Y5Ir4Sn (P4/mmm)
functional: DFT (r2SCAN)
formation energy: -0.85 eV/atom

V6CoPt (Pm-3, no. 200)
functional: DFT (r2SCAN)
formation energy: -0.31 eV/atom

Ni6GaAl2 (P-3m1, no. 164)
functional: DFT (r2SCAN)
formation energy: -0.38 eV/atom

K3USn2Se6 (C2/m, no. 12)
functional: r²SCAN+rVV10
formation energy: -1.19 eV/atom

Ag4AuZn5 (P4/mmm)
functional: DFT (r2SCAN)
formation energy: -0.07 eV/atom

Ba2ZnN (Pnma, no. 62)
functional: r²SCAN+rVV10
formation energy: -0.46 eV/atom

V3Al (P21/m)
functional: DFT (r2SCAN)
formation energy: -0.17 eV/atom

La2PtGa2 (C2/m)
functional: DFT (r2SCAN)
formation energy: -0.92 eV/atom

Nb2Cu (Fmmm, no. 69)
functional: DFT (r2SCAN)
formation energy: 0.03 eV/atom

K2Y2Sb2S9 (Pba2)
functional: DFT (r2SCAN)
formation energy: -1.28 eV/atom

Rb4AuO (Cmcm, no. 63)
functional: r²SCAN+rVV10
formation energy: -0.64 eV/atom

LiPa9O20 (P-1, no. 2)
functional: DFT (r2SCAN)
formation energy: -3.80 eV/atom

YCo9Al2 (P4/mbm, no. 127)
functional: DFT (r2SCAN)
formation energy: -0.18 eV/atom

C26H22O10 (P-1, no. 2)
functional: r²SCAN+rVV10
formation energy: -0.37 eV/atom

La5RhZn4 (P4/mmm, no. 123)
functional: DFT (r2SCAN)
formation energy: -0.40 eV/atom

YCo2Si (Cmcm, no. 63)
functional: DFT (r2SCAN)
formation energy: -0.52 eV/atom

ScZrIrPt (F-43m, no. 216)
functional: DFT (r2SCAN)
formation energy: -1.05 eV/atom

Zn2SiTe4 (P-42m, no. 111)
functional: r²SCAN+rVV10
formation energy: -0.22 eV/atom

La6Cu8P8O3 (C222, no. 21)
functional: DFT (r2SCAN)
formation energy: -1.43 eV/atom

Ba2AgO3 (Immm)
functional: DFT (r2SCAN)
formation energy: -2.04 eV/atom

K3Na3ZnF8 (R-3m, no. 166)
functional: DFT (r2SCAN)
formation energy: -2.87 eV/atom

Ce2CuScS5 (Cmc2_1, no. 36)
functional: DFT (r2SCAN)
formation energy: -2.02 eV/atom

Rb2BaSn2Te4 (C2/m, no. 12)
functional: r²SCAN+rVV10
formation energy: -1.04 eV/atom

Ag6Au5In (Immm)
functional: DFT (r2SCAN)
formation energy: -0.09 eV/atom

SrHfSb2 (R-3m, no. 166)
functional: r²SCAN+rVV10
formation energy: -0.93 eV/atom

CaZn10In (Pmmm, no. 47)
functional: DFT (r2SCAN)
formation energy: -0.10 eV/atom

CaCuP2 (Fmm2, no. 42)
functional: DFT (r2SCAN)
formation energy: -0.69 eV/atom

Gd2Pd6Si (R-3m, no. 166)
functional: DFT (r2SCAN)
formation energy: -0.89 eV/atom

CaNi2RhB (P4/mmm)
functional: DFT (r2SCAN)
formation energy: -0.35 eV/atom

Mn3Zn11 (Immm)
functional: DFT (r2SCAN)
formation energy: -0.03 eV/atom

MgPd6Pt (P4/mmm, no. 123)
functional: DFT (r2SCAN)
formation energy: -0.25 eV/atom

DyCo4B (P6/mmm)
functional: DFT (r2SCAN)
formation energy: -0.23 eV/atom